formula; space group; system; theory; remark; result; lab value
BIn2P3; I-4m2, no. 119; -3.6% biaxial strain in the (001) plane; AM05; doubtful: the gap is so narrow that the bands may be crossed or inverted; calculated band gap 0.14 eV; -
Al4NiPdRu4; Amm2, no. 38; -1% uniaxial strain along [001]; PBEsol; -; "longest distance from Al to its first shell of neighbours 2.565 Å; mean transverse strain 0.403 %"; -
AlCl6Cr; R-3, no. 148; -; HSE06; -; magnetic moment 0.38 μB/atom; -
BrIPb; R-3m, no. 166; at 3 GPa; rVV10; -; volume 34.8 Å³/atom; -
Na4S3Se3Zr2; Cm, no. 8; -; PBEsol0+SOC; -; volume 23.0 Å³/atom; -
Au3SnSr2; R-3m, no. 166; -; PET-OMat-S (machine-learned potential); -; formation energy -0.62 eV/atom; -
Co2ReTi3; P4/mmm, no. 123; -; HISS; -; density of states within about 0.2 eV of the Fermi level 0.431 states/eV per atom; -
MgCu4Te2Se3; P1; -; HSE06; -; density of states within about 0.2 eV of the Fermi level 0.511 states/eV per atom; -
BaBr5SbSr3; Imm2, no. 44; -2.4% biaxial strain in the (010) plane, other dimensions held; PBEsol; -; lowest optical phonon at the zone centre (negative if imaginary) 32.95 cm⁻¹; -
Cu3TaTi4; P4/mmm, no. 123; -; BLYP; -; density of states within about 0.2 eV of the Fermi level 1.361 states/eV per atom; -
AuGaNi2; P4/mmm, no. 123; -; HSE06; -; lowest optical phonon at the zone centre (negative if imaginary) 93.73 cm⁻¹; -
In4SSe; C2/m, no. 12; +1% biaxial strain in the (001) plane; HSE06; -; lowest optical phonon at the zone centre (negative if imaginary) 37.86 cm⁻¹; -
β-Ga2O3; C2/m, no. 12; -1.5% biaxial strain in the (010) plane; vdW-DF-cx; -; "energy relative to the unstrained cell 4.952 meV/atom; mean in-plane stress, positive in tension -4.975 GPa"; -
Pt4GaSi; P4/mmm; -; HSE06; -; lowest optical phonon at the zone centre (negative if imaginary) 93.44 cm⁻¹; -
Cl3Cu; C2/m, no. 12; -; TASK; not the ground state; largest spin moment on one atom 0.797 μB; -
Hg4S3Se; P-43m, no. 215; -; r2SCAN; -; calculated band gap 0.00 eV; -
cubic perovskite KO3Ta; -; +3.6% shear strain between [001] and [110]; LDA; -; calculated band gap 1.99 eV; KO3Ta (Pm-3m): band gap 3.6 eV (n-type)
Pt2Ta; Cmcm, no. 63; -; RPA@r2SCAN; doubtful: it includes the strain energy of another functional's geometry; formation energy -0.80 eV/atom; -
Al7As4Sb3; R3m, no. 160; -; AM05; -; electron effective mass 0.11 m_e; -
PoTeCl2; C2/m; -; rev-vdW-DF2; doubtful: it includes the strain energy of another functional's geometry; formation energy -0.49 eV/atom; -
AgInTiZn; P4mm, no. 99; -; PBEsol; -; "density of states within about 0.2 eV of the Fermi level 0.560 states/eV per atom; mean Fermi velocity 3.910 10⁵ m/s; shear modulus (Hill average) 43.82 GPa; Young's modulus (Hill average) 115.8 GPa; elastic constant C11 158.1 GPa; elastic constant C12 77.06 GPa"; -
ZnSiF6; Fm-3m; -; r2SCAN; -; static dielectric constant 5.2; -
ZrHfNbN3; P3m1; -; MACE-MPA-0 (machine-learned potential); -; "shear modulus (Hill average) 114.2 GPa; Young's modulus (Hill average) 301.0 GPa; elastic constant C11 414.5 GPa; elastic constant C12 184.9 GPa; elastic constant C13 220.0 GPa; elastic constant C33 398.4 GPa"; -
BRu3Ta; Pm-3m, no. 221; -; r2SCAN; -; formation energy -0.34 eV/atom; -